Calculated properties

Task: estimate the HSE result for Li on Ge's site in diamond-cubic Ge in Fd-3m (remark: an unsure finite-size correction; spin-orbit coupling matters here, and is left out; may be too deep; a charge may not be stable; this method missed its lab check).
Answer: transition level above valence band (-1/-2) 0.39 eV, transition level below conduction band (-1/-2) 0.37 eV, transition level above valence band (-2/-3) 0.62 eV and transition level below conduction band (-2/-3) 0.14 eV

Task: estimate the HSE result for Co_Zr in HZO (HfZrO4) in P-1, #2 (alloy with ordered site occupancies) (remark: less sure for a partly filled d or f shell; the host's gap may be too narrow; this method missed its lab check).
Answer: transition level above valence band (-1/-2) 2.11 eV and transition level below conduction band (-1/-2) 3.34 eV

Q: What does HISS give for Fe on Ge's site in rutile GeO2 in P42/mnm (net spin 3 μB at charge +1 and 2 μB at charge 0) (remark: this method missed its lab check)?
A: The transition level above valence band (+1/0) is 0.34 eV and the transition level below conduction band (+1/0) is 4.70 eV.

Q: What does HSE give for B on C's site next to interstitial H in 4H-SiC in P63mc (on the quasi-cubic site of C, net spin 1 μB at charge -1 and 0 μB at charge -2) (remark: one charge is never the lowest (negative U); the pair isn't bound at some charges)?
A: The transition level above valence band (-1/-2) is 2.30 eV and the transition level below conduction band (-1/-2) is 0.84 eV.

Q: What does DD-RSH-CAM give for Pt_Y in Al3YN4 in Cm, #8 (alloy with ordered site occupancies) (remark: spin-orbit coupling matters here, and is left out; less sure for a partly filled d or f shell)?
A: The transition level above valence band (+2/+1) is 0.90 eV, the transition level below conduction band (+2/+1) is 3.36 eV, the transition level above valence band (+1/0) is 1.76 eV, the transition level below conduction band (+1/0) is 2.49 eV, the transition level above valence band (0/-1) is 2.49 eV and the transition level below conduction band (0/-1) is 1.77 eV.

Q: What does r²SCAN give for interstitial In in zinc-blende InP in F-43m (in its lowest form at each charge)?
A: The transition level above valence band (+2/+1) is 0.59 eV, the pressure coefficient of the transition level's height above the valence band (+2/+1) is -1 meV/GPa and the pressure coefficient of the transition level's depth below the conduction band (+2/+1) is 86 meV/GPa.

Q: What does G₀W₀@r²SCAN + r²SCAN+rVV10 relaxation energies give for Ir_In in AlIn3As4 in P-43m, #215 (alloy with ordered site occupancies) (remark: spin-orbit coupling matters here, and is left out; less sure for a partly filled d or f shell; a charge may not be stable; not converged with the cell's size; not checked against measurements)?
A: The transition level above valence band (+2/+1) is 0.26 eV.

Q: What does DD-RSH-CAM give for K on Ta's site in Ta3N5 in Cmcm (on the 8f site with 6 N neighbours at a mean 2.09 Å) (remark: a charge may not be stable)?
A: The transition level above valence band (+4/+3) is 0.42 eV, the transition level below conduction band (+4/+3) is 1.89 eV, the transition level above valence band (+3/+2) is 0.42 eV and the transition level below conduction band (+3/+2) is 1.89 eV.

Q: What does r²SCAN with HSE06 band edges give for Pd_i in rhombohedral yttrium oxyfluoride in R-3m, #166 (remark: a lower state may be missing; less sure for a partly filled d or f shell; an unsure finite-size correction; the carriers may be the host's own; a charge may not be stable; the host's gap may be too narrow)?
A: The transition level above valence band (+4/+3) is 1.01 eV and the transition level below conduction band (+4/+3) is 5.62 eV.

Q: What does HSE give for C_Se–V_Se complex with both defects in the same Se plane of free-standing monolayer 2H-MoSe2 (remark: such values missed their lab check)?
A: The transition level above valence band (+1/0) is -0.10 eV, the transition level below conduction band (+1/0) is 2.07 eV, the transition level relative to the vacuum level (+1/0) is -5.82 eV, the transition level above valence band (0/-1) is 1.17 eV, the transition level below conduction band (0/-1) is 0.81 eV and the transition level relative to the vacuum level (0/-1) is -4.55 eV.

Task: estimate the HSE result for Ti_Al in AlInP2 in P-4m2, #115 (remark: less sure for a partly filled d or f shell; this method missed its lab check).
Answer: transition level above valence band (+1/0) 0.66 eV, transition level below conduction band (+1/0) 1.61 eV, transition level above valence band (0/-1) 1.67 eV and transition level below conduction band (0/-1) 0.59 eV

Task: estimate the r²SCAN+rVV10+SOC result for Fe on Zr's site in free-standing monolayer 1T-ZrSe2 (remark: a shallow level, mostly set by the cell's size; depends on the cell's size; such values missed their lab check).
Answer: transition level above valence band (0/-1) 0.16 eV, transition level below conduction band (0/-1) 0.53 eV and transition level relative to the vacuum level (0/-1) -5.67 eV

Q: What does r²SCAN give for a Zn_Al-V_Al pair in aluminum nitride (AlN) (total magnetic moment 2 μB for q = 0 and 3 μB for q = -1) (remark: the spin is unsure; may be a broken-symmetry spin state; this method missed its lab check)?
A: The transition level above valence band (0/-1) is 0.89 eV and the transition level below conduction band (0/-1) is 4.02 eV.

Task: estimate the HSE result for P on Mg's site in MgAl2O4 spinel in Fd-3m (remark: the host's gap may be too narrow).
Answer: transition level above valence band (+3/+1) 4.43 eV and transition level below conduction band (+3/+1) 2.75 eV

Task: estimate the DD-r²SCAN result for an As_Si-C_O pair in α-quartz silica (total magnetization (μB): 2 for q = +3, 1 for q = +2, metastable minimum for q = +2) (remark: it has rearranged away from the named sites; one charge is never the lowest (negative U); the same atoms are lower as another defect; the spin is unsure; the pair isn't bound at some charges; an unsure charge correction).
Answer: transition level above valence band (+3/+2) 2.59 eV and transition level below conduction band (+3/+2) 7.99 eV

Task: estimate the HISS result for a P_Si-P_Si pair in beta-silicon nitride (total magnetic moment 1 μB for q = -1 and 0 μB for q = -2) (remark: it has rearranged away from the named sites; one charge is never the lowest (negative U); this method missed its lab check).
Answer: transition level above valence band (-1/-2) 4.88 eV and transition level below conduction band (-1/-2) 1.74 eV

Task: estimate the PBEsol on r²SCAN geometries result for an Y atom inserted into amorphous LaAlO3 (ground-state site in each structural model, averaged over models) (remark: not checked against measurements; a learned potential made the glass; charge or spin leaves the guest in some cells).
Answer: transition level above valence band (+3/+2) 3.03 eV

Task: estimate the HSE result for P on O's site in wurtzite ZnO in P63mc (remark: an unsure finite-size correction; the host's gap may be too narrow; not checked against measurements).
Answer: transition level above valence band (+5/+3) 1.32 eV and transition level below conduction band (+5/+3) 1.23 eV

Task: estimate the DD-RSH-CAM + a hydrogenic model with r²SCAN's band mass result for Li_i in Al8SbAs7 in F-43m, #216 (alloy with ordered site occupancies) (remark: a lower state may be missing; this method missed its lab check).
Answer: transition level above valence band (+1/0) 1.75 eV and transition level below conduction band (+1/0) 0.03 eV

Task: estimate the HSE result for N_O in α-alumina (total magnetic moment 1 μB for q = +4 and 0 μB for q = +3) (remark: it has rearranged away from the named sites; the same atoms are lower as another defect; an unsure charge correction).
Answer: transition level above valence band (+4/+3) 0.21 eV and transition level below conduction band (+4/+3) 7.90 eV

Q: What does DD-RSH-CAM + a hydrogenic model with r²SCAN's band mass give for Sc_Zn in ordered inverse spinel zinc orthostannate in P4122, #91 (Wyckoff 4a site, 6-fold coordinated by O, mean neighbour distance 2.13 Å) (remark: less sure for a partly filled d or f shell; the host's gap may be too wide; this method missed its lab check)?
A: The transition level above valence band (+1/0) is 4.75 eV and the transition level below conduction band (+1/0) is 0.03 eV.

Q: What does HSE give for Ga on Si's site next to a vacancy of Ge in zinc-blende SiGe in F-43m (an ordered alloy, net spin 1 μB at charge 0 and 2 μB at charge -1) (remark: the same atoms are lower as another defect; the spin is unsure)?
A: The transition level above valence band (0/-1) is 0.43 eV and the transition level below conduction band (0/-1) is 0.67 eV.

Task: estimate the DD-RSH-CAM result for B_Si in zircon-type ZrSiO4 (remark: this method missed its lab check).
Answer: transition level above valence band (+1/0) 2.12 eV, transition level below conduction band (+1/0) 5.88 eV, transition level above valence band (0/-1) 2.46 eV and transition level below conduction band (0/-1) 5.54 eV

Task: estimate the dielectric-dependent range-separated hybrid r²SCAN result for Zr substitution at Mo paired with a neighbouring H adatom, free-standing 2D 2H-MoTe2 (remark: the same atoms are lower as another defect; such values missed their lab check).
Answer: transition level above valence band (0/-1) 0.79 eV, transition level below conduction band (0/-1) 1.11 eV and transition level relative to the vacuum level (0/-1) -4.61 eV

Q: What does G₀W₀@r²SCAN + r²SCAN relaxation energies give for Pt_Nb in ferroelectric lithium niobate in R3c, #161 (remark: spin-orbit coupling matters here, and is left out; less sure for a partly filled d or f shell; a charge may not be stable; the host's gap is unsure; not converged with the cell's size; not checked against measurements)?
A: The transition level above valence band (-1/-2) is 4.23 eV.

Task: estimate the HSE result for a C_O-Zn_Ga pair in beta-gallium oxide (most stable configuration of each charge state) (remark: not checked against measurements).
Answer: transition level above valence band (+3/0) 2.93 eV, pressure coefficient of the transition level's height above the valence band (+3/0) -1 meV/GPa and pressure coefficient of the transition level's depth below the conduction band (+3/0) 47 meV/GPa

Task: estimate the r²SCAN result for Ge on Zr's site next to Ti on Zr's site in monoclinic ZrO2 in P21/c (in its lowest form at each charge) (remark: the pair may not be bound; its two charges lie on unlike sites or axes; not checked against measurements).
Answer: transition level above valence band (-2/-3) 3.70 eV, pressure coefficient of the transition level's height above the valence band (-2/-3) 33 meV/GPa and pressure coefficient of the transition level's depth below the conduction band (-2/-3) -32 meV/GPa

Q: What does PBEsol on r²SCAN geometries give for an interstitial metal atom, Pt, in a-SiN:H with hydrogen concentration of 20 at.% (ground-state site in each structural model, averaged over models) (remark: not checked against measurements; the glass is a bond-switching model; charge or spin leaves the guest in some cells; an electronic state is unsure; the guest binds to a flaw of the glass in some cells; inside a band)?
A: The transition level above valence band (+3/+2) is -0.65 eV.

Q: What does DD-RSH-CAM give for Ba_Al in AlGaSb2 in P-4m2, #115 (alloy with ordered site occupancies) (remark: spin-orbit coupling matters here, and is left out; this method missed its lab check)?
A: The transition level above valence band (+1/-1) is 0.40 eV and the transition level below conduction band (+1/-1) is 0.76 eV.

Task: estimate the DD-RSH-CAM result for Ba on Cd's site in zinc-blende CdS in F-43m.
Answer: transition level above valence band (+2/0) 0.38 eV and transition level below conduction band (+2/0) 2.30 eV

Task: estimate the HSE result for H_i in zincblende boron nitride (total magnetization (μB): 1 for q = 0, 0 for q = -1, metastable minimum for q = 0).
Answer: transition level above valence band (0/-1) 3.77 eV and transition level below conduction band (0/-1) 2.02 eV

Task: estimate the DD-r²SCAN result for a Ca_Hf-H_i pair in baddeleyite-type hafnium oxide (most stable configuration of each charge state) (remark: the pair may not be bound; not checked against measurements).
Answer: transition level above valence band (-1/-3) 5.07 eV, pressure coefficient of the transition level's height above the valence band (-1/-3) 18 meV/GPa and pressure coefficient of the transition level's depth below the conduction band (-1/-3) -10 meV/GPa